Calculated properties

* rearranged form of amorphous HfO2 with F, then modified (O replaced by 2 F: 1.7 per nm²), recoil ejection of HfF from the surface, kick along the outward normal to the group HfF as a whole, which has 1 Hf-O and 6 Hf-F bonds to the surface and whose Hf lies 1.76 Å below the highest atom, 1.19 nm² cell at 0 K, one trajectory after a recoil of 16.27 eV: r²SCAN molecular dynamics (remark: may be off, as the trajectory didn't conserve energy well; a learned potential made the glass) ΔE_pot at 14.39 fs 1.33 eV, ΔE_pot at 28.76 fs 3.32 eV, ΔE_pot at 43.95 fs 5.55 eV, ΔE_pot at 63.66 fs 6.78 eV, ΔE_pot at 88.55 fs 6.90 eV, ΔE_pot at 115.1 fs 8.64 eV